Formula	System	Method	Remark	log10 of the ratio of the uptake rate on Mo(110) to that on Al2O3 at 150 °C
clean molybdenum (110) versus OH-terminated amorphous Al2O3 (7.2 OH/nm²)	initial uptake of GaCl3 after the inhibitor (dimethylamino)trimethylsilane (100 Pa; a layer with a one-molecule gap in each cell wherever it stays), 10 Pa precursor partial pressure	transition-state theory on optB88-vdW//r2SCAN+rVV10 (no better than guessing on published processes)	r2SCAN+rVV10 missed its lab check on sticking probabilities; first steps on ideal surfaces, not a film's selectivity; one patch of a glass that a learned potential made; the slab has a lower form; this approach missed its lab check on selectivity; uptake on Mo(110) may be too high	0.0